Computed values

| compound | case | method | result |
|---|---|---|---|
| aqueous [MoO2(H3SiO4)2(OH)]⁻ | trigonal bipyramidal, singlet, ligand bound by 2 O, protonated at O ×6; ligand, in any protonation state: silicate | B3LYP-D4/C-PCM with 12 explicit outer waters | mean length of the bonds between Mo and ligand O 1.985 Å; mean distance from molybdenum to its oxo oxygen atoms 1.719 Å; Mo–O(H) bond length (avg.) 1.940 Å; no. of H-bonds donated to outer H₂O 5; number of hydrogen bonds accepted from outer-sphere water molecules 7 |
| aqueous-phase [Mo(NO3)(H2O)5]2+ | octahedral, quartet, ligand bound by 1 O; ligand, in any protonation state: nitrate | B3LYP-D4/C-PCM with 12 explicit outer waters | mean length of the bonds between Mo and ligand O 2.133 Å; average Mo–O distance to the coordinated water molecules 2.131 Å; no. of H-bonds donated to outer H₂O 8; number of hydrogen bonds accepted from outer-sphere water molecules 1 |